Simulation summary

vdW-DF-cx run on C5H10F6N2O4S2 (P21/c) (remark: doubtful: it includes the strain energy of another functional's geometry) finished: formation energy from the elements = -0.8 eV/atom
MS-B86bl run on CdZn2STe2 (No. 21) (remark: doubtful: it includes the strain energy of another functional's geometry) finished: formation energy from the elements = -0.3 eV/atom
PET-MAD-S 1.6 (machine-learned potential) run on Ba2Au6Tl5Pb (No. 6) finished: formation energy from the elements = -0.4 eV/atom
DFT (LDA) run on LuHBrI (P-3m1), P-3m1 order with 25% unlike pairs (remark: doubtful: it includes the strain energy of another functional's geometry) finished: formation energy from the elements = -1.6 eV/atom
HSE06+D3(BJ) run on ordered Ga0.875Al0.125S (No. 156) finished: formation energy from the elements = -0.9 eV/atom
MACE-MPA-0 (machine-learned potential) run on AgBi2Sb (No. 47) finished: formation energy from the elements = 0.1 eV/atom
DFT (LDA) run on ZnPo (No. 216) finished: formation energy from the elements = 0.0 eV/atom
hybrid DFT (HSE06) run on MgCd3Zn2S6 (P3m1) finished: formation energy from the elements = -0.9 eV/atom
DFT (LDA) run on SrTeSe2 (P4mm) finished: formation energy from the elements = -1.0 eV/atom
PBEsol+D3(BJ) run on SnSi3S8 (C2) (remark: doubtful: it includes the strain energy of another functional's geometry) finished: formation energy from the elements = -0.7 eV/atom
SevenNet-l3i5 (machine-learned potential) run on RuCo4Cu4 (No. 139) finished: formation energy from the elements = 0.1 eV/atom
MACE-MPA-0 (machine-learned potential) run on KAsSe3 (No. 71) (remark: doubtful: it relaxed to a cell whose proportions differ from the given one's by over 8%) finished: formation energy from the elements = -0.4 eV/atom
DFT-PBEsol run on ZnAlAsSe (No. 160) finished: formation energy from the elements = -0.6 eV/atom
DFT (LDA) run on YRu2BP (No. 63) finished: formation energy from the elements = -0.7 eV/atom
DFT (r2SCAN) run on AgAsSe (No. 11) finished: formation energy from the elements = -0.1 eV/atom
DFT-PBEsol run on Au5SnAs2 (Immm) finished: formation energy from the elements = 0.1 eV/atom